DFT results

NiAs-type magnesium monosulfide (space group P63/mmc, no. 194) was studied in DFT (PBEsol), where its modulus of rigidity (Hill average) equals 46.38 GPa, its modulus of elasticity (Hill average) equals 116.2 GPa, its relative total energy (P63mc phase taken as zero) equals -49.88 meV/atom, its polycrystalline Poisson's ratio ν (Hill average) equals 0.253 and its longitudinal acoustic velocity (polycrystalline average) equals 7.227 km/s.